Computed values

rutile tin dioxide, In_Sn–N_O pair, charge +3, spin 1/2, about C1 symmetry, nucleus: In with 4 O at 1.97 to 2.23 Å and 1 N at 2.29 Å, part of the defect, 2.29 Å from the atom with the most spin by PBEsol on HSE06 geometries (remark: the isotropic part lacks core polarization) -> isotropic ¹¹⁵In hyperfine coupling a 132 MHz, axial ¹¹⁵In hyperfine coupling b (A∥ = a + 2b) 20.0 MHz
gas-phase protonolysis of CpTa(CO)4 by N₂H₄, giving Ta(NH₂NH)(CO)₄ and CpH by ωB97M-V//ωB97X-D3(BJ) -> Eckart tunneling factor at the highest transition state (100 °C) 1.8, Eckart tunneling factor at the highest transition state (200 °C) 1.4, Eckart tunneling factor at the highest transition state (300 °C) 1.3, Eckart tunneling factor at the highest transition state (400 °C) 1.2
reaction Al(EtCp)(CH3)2* → Al(CH3)2* + (EtCp)* on Al-terminated Ni2Al3(10-11) by r2SCAN+rVV10//rev-vdW-DF2 (remark: this method puts whole depositions too far uphill; an adsorbate's ring lies on the surface, and has nearly left its metal) -> reaction energy (each species adsorbed separately) -0.51 eV
Zn(C₂H₅)₂ on O-precovered Ru(0001) (9.8 O/nm²), lateral cell area: 1.02 nm² by r2SCAN+rVV10//rev-vdW-DF2 (remark: the same calculation in rev-vdW-DF2 missed its lab check on clean surfaces; it may split as it lands) -> adsorption energy (negative if bound) -1.54 eV
a-In-Ga-O (cation ratio In:Ga = 1:2), O atom (bonded to 4 In; 3.81 Å from the defect) at interstitial H (charge -1; as a hydroxyl; nearest metals Ga at 2.3 Å, In at 2.5 Å, In at 2.5 Å, In at 2.8 Å and Ga at 3.1 Å) by LAK on r2SCAN geometries (remark: such values missed their lab check; a learned potential made the glass; metals trap two of the electrons, and in HSE06 such forms are almost never as stable as charge +1; includes a lasting rearrangement of the glass) -> quadrupole coupling C_Q of ¹⁷O -2.66 MHz
monoclinic zirconium dioxide (#14), Ga_Zr–Hf_Zr pair, charge 0, spin 1/2, about C1 symmetry, nucleus: Ga with 6 O at 1.91 to 2.17 Å, part of the defect, 2.17 Å from the atom with the most spin by DD-PBE0 on HSE06 geometries (remark: a lower, rearranged state exists; the isotropic part lacks core polarization) -> isotropic ⁶⁹Ga hyperfine coupling a -40.4 MHz, axial ⁶⁹Ga hyperfine coupling b (A∥ = a + 2b) -0.70 MHz
H-elimination step cyclo[CCH(O)CH₂CH₂CCHCH₂CH₂]* → cyclo[CCCH₂CH₂CCH(O)CH₂CH₂]* + H* on an Ir(100) slab by optB88-vdW//rev-vdW-DF2 (remark: the same calculation in rev-vdW-DF2 missed its lab check) -> activation barrier from the adsorbed reactant 0.34 eV
a-Ga-Zn-O (cation ratio Ga:Zn = 1:2), Ga atom (bonded to 4 O; 3.19 Å from the defect) at an O vacancy (charge +2; the missing O was bonded to 3 Zn; nearest metals Zn at 1.8 Å, Zn at 1.9 Å, Ga at 3.0 Å, Ga at 3.1 Å and Ga at 3.2 Å) by LAK on r2SCAN geometries (remark: such values missed their lab check; a learned potential made the glass; includes a lasting rearrangement of the glass; the sign means little, as η is near 1) -> quadrupole coupling C_Q of ⁷¹Ga -16.6 MHz